With PBEsol, we obtain for the band of the umbrella of CH3 bonded to C (mixed with the wag of CH2 bonded to C and N; 2 modes per cell) at the reacting site before the step O-H* + (O)2Hf(NEtMe)2* → (O)3Hf(NEtMe)* + HNEtMe (earlier: Hf(NEtMe)4 binds at O-H and loses NEtMe as HNEtMe, then the grafted group loses NEtMe as HNEtMe to another O-H) on amorphous SiO2 with 4.1 OH per nm² (1.5 nm² cell) (remark: not checked against measurements; one small patch, and a learned potential made the glass) an IR intensity per cell with the field normal to the surface of 0.7 km/mol.